trigonal C1 Ge1 Si2 (P3m1) (uniaxial strain ∥ [11-20]: +2.4%, transverse dimensions constant) was studied in DFT-LDA, where its density of states N(E) averaged over approximately EF ± 0.2 eV equals 0.165 states/eV per atom.
monoclinic B3 Cd4 O10 Sb1 (Cm) (biaxial ε∥ = -1%, (010) plane) was studied in MACE-MPA-0 (machine-learned potential), where its strain energy equals 1.285 meV per atom and its average in-plane stress (σxx + σyy)/2 (tensile > 0) equals -1.641 GPa.
hexagonal As1 Bi1 Na6 (P-6m2) was studied in DFT (PBEsol), where its a-axis lattice constant equals 5.234 Å, its unit-cell edge length c equals 9.304 Å, its mass density equals 3.174 g/cm^3 and its nearest-neighbor distance averaged over all atoms equals 2.999 Å.
monoclinic Co1 Cu1 Ni2 (C2/m) (biaxial ε∥ = +1%, (001) plane) was studied in PET-OMat-S (machine-learned potential), where its strain energy equals 1.846 meV per atom and its average in-plane stress (σxx + σyy)/2 (tensile > 0) equals 2.633 GPa.